Calculated properties

Fe7Co (P2/m) was studied in DFT-PBEsol, where its E_form equals 0.00 eV/atom. monoclinic Ir₂PdPtSi₄ (Pm) was studied in SevenNet-l3i5 (machine-learned potential), where its E_form equals -0.66 eV/atom. rhombohedral AlCr₂NbSe₆ (R3) was studied in DFT-PBEsol, where its E_form equals -0.61 eV/atom. orthorhombic Ga₂InN₇Sc₂Y₂ (Imm2) was studied in DFT-PBEsol, where its E_form equals -1.05 eV/atom.